{"formula": "tetragonal Ag4Sc", "sg": "No. 87", "xc": "DFT (PBEsol)", "Fermi-level density of states [states/eV per atom]": 0.358}
{"formula": "InGa2AlO6", "sg": "Cm", "case": "at 9 GPa", "xc": "DFT (PBE)", "volume [Å^3/atom]": 10.4}
{"formula": "TaWCo6", "sg": "P4/mmm", "xc": "DFT (PBE)", "volume [Å^3/atom]": 11.9}
{"formula": "tetragonal Fe2DySi2", "sg": "No. 139", "xc": "DFT (PBEsol)", "near-Fermi-level density of states (DOS, window half-width ≈ 0.2 eV) [states/eV per atom]": 1.609, "spin polarization near the Fermi level [%]": -63.22, "highest spin moment of any atom [Bohr magnetons]": 4.792}